- fluorinated wurtzite ZnO(10-10) with 11.9 F per nm², surface Zn atom (bonded to 3 O, and to Cl of the adsorbate; 2.6 Å below the adsorbate-free surface's top heavy atom) beside reacted TiCl4 (split into Cl3Ti (on F, O and Zn) and Cl (on Zn)), coverage = 0.75/nm2: r2SCAN+rVV10 (remark: the surface is metastable, as it has a lower form; other products may be lower) shortest Zn–O bond length 1.88 Å, longest Zn–O bond length 1.97 Å, length of the Zn-Cl bond to the adsorbed species 2.48 Å